formula  space group  case  functional  remark  result
Pt₂NiZn  #139  -  r2SCAN  -  a-axis length 3.927 Å; lattice constant c 7.089 Å; calculated density 15.62 g/cm3; mean nearest-neighbor separation 2.645 Å; shortest interatomic distance d_min 2.645 Å
LaScNiP₂  #186  neutral lanthanum monovacancy, 30-atom cell  LDA  -  N(E) within ~0.4 eV of E_F 0.426 states/eV per atom
Ag2CuAl4  Imm2  (110) surface, 11.3 Å film  BEEF-vdW  -  N(E) within ~0.2 eV of E_F 0.328 states/eV per atom
(100) RaZnPF surface  #129  8.3 Å film  HSE06  -  VBM depth below vacuum 4.00 eV
(110) Ti₂NbIn surface  #225  4.6 Å film  HSE06  -  N(E) within ~0.2 eV of E_F 0.778 states/eV per atom
NiCu₆Al  #123  -  r2SCAN  -  N(E) within ~0.4 eV of E_F 0.365 states/eV per atom
HfRe3S4Te4  R3m  neutral S vacancy (next to 1 Hf and 2 Re), 24-atom cell  optB88-vdW  -  N(E) within ~0.4 eV of E_F 0.539 states/eV per atom
MgPd3Cu2  P-3m1  (10-10) surface, 11.1 Å film  r2SCAN+SOC  -  calculated VBM–CBM gap 0.00 eV
Pd₁₄CuBi  #38  neutral palladium monovacancy (site 4 of 7), 32-atom cell, from the pure elements  PET-OMat-S (machine-learned potential)  -  defect formation enthalpy ΔH_f 1.27 eV
CsRbTeSe  P3m1  neutral Se vacancy, 36-atom cell, from the pure elements  HSE06  doubtful: it includes the strain energy of another functional's geometry  defect formation enthalpy ΔH_f 0.78 eV
RbZn₂BO₃Cl₂  #155  germanium on the boron site, 1 in 4  r2SCAN  -  total spin moment m_s of the cell 1 μB; largest local spin magnetic moment μ_spin 0.123 μB
Rh3Ni  Pm-3m  -  LDA  -  N(E) within ~0.2 eV of E_F 1.679 states/eV per atom; degree of spin polarisation around E_F 1.94 %; largest local spin magnetic moment μ_spin 0.676 μB
K₂MnCl₄Br₂  #139  indium on the manganese site, 1 in 4  PBEsol  -  substitution energy E_sub 0.59 eV
(100) In₄GeS₃ surface  #59  8.3 Å film  PBEsol  -  surface energy σ 0.40 J/m2
Ta2WMo3N4  P4mm  O substituting for N (site 2 of 4), 1 in 16  SOGGA11  -  N(E) within ~0.4 eV of E_F 0.321 states/eV per atom
Sr₂OsO₆  #147  sodium on the strontium site, 1 in 6  PBEsol  -  substitution energy E_sub 4.88 eV
CsRbAg2HfSe4  P2  neutral Ag vacancy (site 2 of 2), 36-atom cell, from the pure elements  HSE06  doubtful: it includes the strain energy of another functional's geometry  defect formation enthalpy ΔH_f 1.86 eV
ScAu₄Zn₃  #123  neutral zinc monovacancy (site 2 of 3), 32-atom cell  PBEsol  -  N(E) within ~0.4 eV of E_F 0.341 states/eV per atom
Sr₃Ga₃Ge₂TaO₁₄  #150  neutral germanium monovacancy, 46-atom cell, from the pure elements  r2SCAN+D3(BJ)-ATM  -  defect formation enthalpy ΔH_f 11.35 eV
Mg₃Pd₄Al₂  #164  -  SevenNet-0 (machine-learned potential)  without LO-TO splitting  highest Γ-point phonon frequency 272 cm-1
α-Sn  -  substitutional lutetium, 1 in 32  SG4  -  N(E) within ~0.4 eV of E_F 0.217 states/eV per atom
Hf2TiSi2  P4/mbm  neutral Si vacancy, 30-atom cell  vdW-DF2  -  N(E) within ~0.4 eV of E_F 0.908 states/eV per atom
WIrCo₂  -  film with its surfaces parallel to the (010) planes, about 9 Å thick ({10-10} on the underlying hexagonal axes), with Rh for the outermost Ir  PBEsol  -  N(E) within ~0.2 eV of E_F 1.121 states/eV per atom; degree of spin polarisation around E_F -2.86 %; largest local spin magnetic moment μ_spin 0.605 μB
Pd₂Cu₉Au₃  #139  -  r2SCAN  -  calculated density 11.20 g/cm3; mean nearest-neighbor separation 2.585 Å; a-axis length 5.309 Å; lattice constant c 14.47 Å; mean Au–neighbor distance (8 nearest neighbors) 2.613 Å; mean Cu–neighbor distance (8 nearest neighbors) 2.600 Å